Computed values

2H-lead diiodide, carriers: electrons
functional: PBEsol, with HSE06's band energies
acoustic-phonon resistivity share ρ_ac/ρ for electrons (nearest 5%): 5 %
HSE06 electron DOS effective mass: 0.44 mₑ